DFT results

* bixbyite indium(III) oxide (Ia-3, no. 206), vacancy–Mg complex (V(In)–Mg(In)), charge -1, spin 1/2, on the In site with 6 O at a mean 2.18 Å and the In site with 6 O at a mean 2.19 Å, about C1 symmetry, nucleus: In with 6 O at 2.14 to 2.42 Å, 3.28 Å from the atom with the most spin: r²SCAN on HSE06 geometries ¹¹⁵In nuclear quadrupole coupling constant 193 MHz, net spin within the atom's Voronoi cell -0.002 electrons